r2SCAN+rVV10//rev-vdW-DF2 gives N<sub>2</sub>H<sub>4</sub> adsorbed on the Mo(321) surface at an ethylbenzene precoverage of 1.2 nm⁻² (1.67 nm² cell, PhEt: ethylbenzene) (remark: the same calculation in rev-vdW-DF2 missed its lab check on clean surfaces; the clean surface's cell may differ in width) a change in adsorption energy from the clean surface (positive if weaker) of 0.22 eV.
RPBE//rev-vdW-DF2 predicts that N adatom on Ir(111) precovered with 1.9 hexafluoroacetylacetonate per nm² (1.61 nm² cell, hfac: hexafluoroacetylacetonate) (remark: the same calculation in rev-vdW-DF2 missed its lab check on clean surfaces; the clean surface's cell may differ in width) has a change in adsorption energy from the clean surface (positive if weaker) of 0.15 eV.
optB88-vdW//rev-vdW-DF2 predicts that (CH<sub>3</sub>)<sub>3</sub>CNH<sub>2</sub>_ad on the ruthenium (0001) facet already bearing Cp ligands at a surface density of 1.9 nm⁻² (surface cell area 1.59 nm²) (remark: the same calculation in rev-vdW-DF2 missed its lab check on clean surfaces; the clean surface's cell may differ in width) has a change in adsorption energy from the clean surface (positive if weaker) of 0.33 eV.
RPBE//rev-vdW-DF2 gives a chemisorbed N atom on acac-modified Rh(111) (ligand density 1.9 nm⁻²) (1.57 nm² cell, acac: acetylacetonate) (remark: the same calculation in rev-vdW-DF2 missed its lab check on clean surfaces; the clean surface's cell may differ in width) a change in adsorption energy from the clean surface (positive if weaker) of 0.05 eV.